Computed values

Compound	Symmetry	Case	Method	Remark	Result
Hf2MnFe3	R-3m	-	GGA-PBEsol	-	total magnetic moment per atom 0.89 Bohr magnetons per atom
Rh2Si	Pnma	-	SCAN+rVV10	-	DOS near EF (about ±0.4 eV) 0.631 states/eV per atom
Rh12TiAl3	Fmm2	-	GGA-PBEsol	-	DOS near EF (about ±0.4 eV) 0.986 states/eV per atom; E_mix (ref. Rh3Al and Rh3Ti, both Pmmn) 2.988 meV/atom
Sc3RuAg2	-	(110) surface slab, about 9 Å thick (on the ordered crystal's own axes), with Mg for the outermost Ag	GGA-PBEsol	-	mean nearest-neighbour distance 2.771 angstrom; vertical height h between the lowest and highest atoms 7.671 angstrom; shortest interatomic distance between a substituted site and the remainder of the film 2.984 angstrom
Pd3Au2In2	R-3m	neutral In monovacancy (VIn), 28-atom cell	r²SCAN	-	average displacement of first-nearest-neighbor atoms away from the defect site -0.137 angstrom; greatest distance moved by any host atom 1.197 angstrom
Ta2W3C5	P-6m2	-	DFT-LDA	-	DOS near EF (about ±0.4 eV) 0.423 states/eV per atom
Sc3Ni8In	P3m1	Lu atom occupying a Sc lattice site (LuSc) (next to 1 In, 12 Ni and 3 Sc), 16.7% Lu	HSE	-	DOS near EF (about ±0.4 eV) 0.474 states/eV per atom
LaCoC2	Amm2	-	r²SCAN+rVV10	-	formation enthalpy -0.35 eV/atom
Ga2NAs	R3m	(11-20) surface, 5.4 Å film	GGA-PBEsol	-	γ_surf 0.53 J/m2
Ta6AlGe	Pm-3	neutral antisite Ge on the Ta sublattice (GeTa), 32-atom cell, from the pure elements	PET-OMat-S (machine-learned potential)	-	formation enthalpy 0.12 eV
MgZr2Pd9	P4/mmm	neutral Zr monovacancy (VZr), 24-atom cell, from the pure elements	r²SCAN+SOC	doubtful: it includes the strain energy of another functional's geometry	formation enthalpy 5.19 eV
TiWB2	Pmc21	(010) surface, 9.0 Å film	HSE	doubtful: it includes the strain energy of another functional's geometry	γ_surf 4.38 J/m2
In8P2As3Sb3	Cm	Zn substituting for In (site 1 of 8), 1 in 24	r²SCAN	-	lattice parameter a 7.572 angstrom; unit-cell edge length b 4.372 angstrom; lattice constant c 28.99 angstrom; average distance from the dopant site to its 4 nearest neighbors 2.563 angstrom; relative change in volume per atom -1.188 %
Ta2W	-	(001) surface slab, about 10 Å thick	DFT-LDA	-	DOS near EF (about ±0.2 eV) 0.878 states/eV per atom
WNi3	Pm-3n	Pt atom occupying a Ni lattice site (PtNi), 4.17% Pt	SG4	-	DOS near EF (about ±0.4 eV) 0.407 states/eV per atom
Ba3Cr2O8	R-3m	La atom occupying a Ba lattice site (LaBa) (6-fold site), 1 in 6	GGA-PBEsol	doubtful: the cells may differ in a second way, such as a distortion that only some of them made, so their differences needn't come from the stated change	DOS near EF (about ±0.4 eV) 0.392 states/eV per atom
Ra2SrPo3	P-3m1	(10-10) surface, 17.4 Å film	r²SCAN	-	conduction band minimum below the vacuum level 3.24 eV
Al6As5Sb	C222	neutral As monovacancy (VAs) (site 2 of 3), 24-atom cell, from the pure elements	vdW-DF-cx	doubtful: it includes the strain energy of another functional's geometry	formation enthalpy 3.57 eV
AgSbSe	Pnma	-	HSE	-	median optical excitation energy 3.469 eV
SrCuGaN(100) surface	P4/nmm	3.7 Å film	rev-vdW-DF2	-	calculated E_gap 0.00 eV
BaCaSn	Pnma	-	PET-OMat-S (machine-learned potential)	-	cell volume per atom 38.5 Å^3/atom
Nb2Mo2O11	R-3m	2D sheet, 1 layer	MS2	doubtful: it includes the strain energy of another functional's geometry	formation enthalpy -2.35 eV/atom
Au5CuBi4(110) surface	I4	18.2 Å film	GGA-PBEsol	-	work function Φ 4.29 eV
Cd3Zn3SSe5	P3m1	neutral Cd monovacancy (VCd) (site 3 of 3), 36-atom cell	GGA-PBEsol	doubtful	calculated widest gap in the density of states around EF 0.546 eV